First-principles data

compound	case	functional	remark	shortest bond length Rh-Rh [Å]	longest bond length Rh-Rh [Å]	bond length Rh-Cl (to the adsorbate) [Å]
bare Rh(111)	surface Rh atom (bonded to 9 Rh, and to Cl of the adsorbate; level with the adsorbate-free surface's top heavy atom; one of 3 alike) beside reacted ClF3 (split into Cl (on Rh) and 3 × F (on Rh)), coverage 1.01 per nm²	r²SCAN+rVV10	other products may be lower	2.64	2.74	2.42